First-principles data

## RhCoCu2O4 (#12)
r2SCAN, of the electrons alone results
index of refraction (n): 3.208
birefringence δ: 0.305

## KPtTl (Pnma)
r2SCAN meta-GGA results
calculated band gap: 0.0 eV